[DFT-r2SCAN] Ba2ZnMoO6 (space group Fm-3m): density = 6.62 g/cm³, energy above competing phases = -6 meV/atom, cohesive energy = 5.41 eV/atom
[DFT-r2SCAN] CuPdS2 (space group P42/mmc): density = 5.37 g/cm³, energy above competing phases = 31 meV/atom, cohesive energy = 3.82 eV/atom, states at Fermi level = 0.52 per eV per atom
[r2SCAN+rVV10] CaAl2Si2-type BaMg2As2 (space group P-3m1): density = 4.17 g/cm³, energy above competing phases = -127 meV/atom, cohesive energy = 3.55 eV/atom
[revTPSS] BeRe2 (space group I4/mcm, no. 140): density = 17.72 g/cm³, states at Fermi level = 0.44 per eV per atom
[DFT-r2SCAN] Co21Mn2B6 (space group Fm-3m, no. 225): density = 8.31 g/cm³, energy above competing phases = 44 meV/atom, cohesive energy = 5.04 eV/atom, states at Fermi level = 0.87 per eV per atom
[DFT-r2SCAN] α-Nb2C (space group Pnma, no. 62): density = 7.78 g/cm³, energy above competing phases = -65 meV/atom, cohesive energy = 7.42 eV/atom, states at Fermi level = 0.20 per eV per atom; vs experiment: Nb2C (hexagonal, P63/mmc): cohesive energy = 8.1 eV per atom (atomization energy from thermochemical data at 298 K); Nb2C (phase not stated): density = 7.85 g/cm³ (X-ray)
[r2SCAN+rVV10] RbScTe2 (space group R-3m): density = 4.76 g/cm³, energy above competing phases = -58 meV/atom, cohesive energy = 3.99 eV/atom
[DFT-r2SCAN] Mo3B2 (space group P4/mbm): density = 9.04 g/cm³, energy above competing phases = 19 meV/atom, cohesive energy = 6.24 eV/atom, states at Fermi level = 0.47 per eV per atom; vs experiment: density = 9.07 g/cm³ (tetragonal, theoretical density from lattice)
[DFT-r2SCAN] MnCd2Te3 (space group I-4m2, no. 119): density = 5.41 g/cm³, energy above competing phases = 8 meV/atom, cohesive energy = 2.60 eV/atom
[DFT-r2SCAN] Ru3MnTi4 (space group P4/mmm, no. 123), spin polarization neglected: density = 8.11 g/cm³, cohesive energy = 5.77 eV/atom, states at Fermi level = 0.40 per eV per atom
[DFT-r2SCAN] Co4LiAs12 (space group Im-3, no. 204): density = 6.76 g/cm³, energy above competing phases = 43 meV/atom, cohesive energy = 3.50 eV/atom, states at Fermi level = 0.41 per eV per atom
[r2SCAN+U+rVV10] CrReOF5·4H2O (space group P2_1, no. 4): density = 4.03 g/cm³, energy above competing phases = 66 meV/atom
[r2SCAN+rVV10] Sn2Sr6NF (space group Fm-3m, no. 225): density = 4.72 g/cm³, energy above competing phases = -46 meV/atom, cohesive energy = 3.81 eV/atom
[DFT-r2SCAN] Sc6MgSi2Se14 (space group P3, no. 143): density = 4.79 g/cm³, energy above competing phases = 125 meV/atom, cohesive energy = 4.50 eV/atom
[r2SCAN+rVV10] In3Hg2Ag3Te8 (space group P-4, no. 81): density = 6.43 g/cm³, energy above competing phases = 3 meV/atom, cohesive energy = 2.72 eV/atom
[DFT-r2SCAN] V3C (space group C222_1, no. 20): density = 5.88 g/cm³, cohesive energy = 5.76 eV/atom, states at Fermi level = 0.437 per eV per atom
[r2SCAN+rVV10] CaSb2Te4 (space group R-3m, no. 166): density = 5.72 g/cm³, energy above competing phases = 39 meV/atom, cohesive energy = 3.15 eV/atom
[r2SCAN+rVV10] InZnAsSe (space group P-4m2, no. 115): density = 5.45 g/cm³, energy above competing phases = 84 meV/atom, cohesive energy = 3.03 eV/atom
[DFT-r2SCAN] Pd2Mg4Ca (space group P4_2/mnm, no. 136): density = 3.95 g/cm³, energy above competing phases = 29 meV/atom, cohesive energy = 2.92 eV/atom, states at Fermi level = 0.43 per eV per atom
[r2SCAN+U] AlNi3LiO5 (space group C2/m, no. 12): density = 5.54 g/cm³, energy above competing phases = 25 meV/atom
[DFT-r2SCAN] YCrWO6 (space group Pna21): density = 6.79 g/cm³, energy above competing phases = -19 meV/atom, cohesive energy = 6.50 eV/atom
[r2SCAN+rVV10] SnCdSbP (space group Cc, no. 9): density = 5.42 g/cm³, energy above competing phases = 20 meV/atom, cohesive energy = 2.87 eV/atom
[DFT-r2SCAN] Pd2RaP4 (space group I4/mmm, no. 139): density = 6.55 g/cm³, energy above competing phases = 29 meV/atom, cohesive energy = 4.03 eV/atom, states at Fermi level = 0.26 per eV per atom
[DFT-PBEsol] Cr3GeN (space group P-42_1m, no. 113): density = 7.45 g/cm³, states at Fermi level = 0.78 per eV per atom